crystal & case & functional & remark & result \\
\hline
m-HfO₂ & cobalt substitutional on hafnium, net spin 3 μB at charge +2 and 2 μB at charge +1, in a metastable form at charge +1 & DD-r²SCAN & the same atoms are lower as another defect; the spin is unsure; the host itself traps this carrier about as well & (2+/+) CTL above the VBM 0.90 eV; (2+/+) CTL below the CBM 5.68 eV \\
α-GeTe & interstitial magnesium atom & DD-RSH-CAM + a hydrogenic model with r²SCAN's band mass & a lower state may be missing; spin-orbit coupling matters here, and is left out; this method missed its lab check & (2+/+) CTL above the VBM 0.55 eV; (2+/+) CTL below the CBM 0.00 eV; (+/0) CTL above the VBM 0.55 eV; (+/0) CTL below the CBM 0.00 eV \\
substitutional N at the O site in low-density amorphous InGaZnO₄ (ρ = 5.24 g/cm³) & at an O site originally bonded to Ga at 1.81 Å, Ga at 1.86 Å, Zn at 2.00 Å & r2SCAN meta-GGA & a learned potential made the glass; not checked against measurements, and a related check on crystals missed; one site in one model; includes a lasting rearrangement of the glass; in a larger cell the conduction band may take its electrons & (+/−) CTL above the VBM 0.80 eV \\
Ni interstitial in hydrogenated amorphous silicon nitride (a-SiN:H, 20 at.% H) & mean over cells' lowest sites & HSE06 on r²SCAN geometries & not checked against measurements; the glass is a bond-switching model; the guest binds to a flaw of the glass in some cells; charge or spin leaves the guest in some cells; inside a band & (3+/2+) CTL above the VBM -0.35 eV \\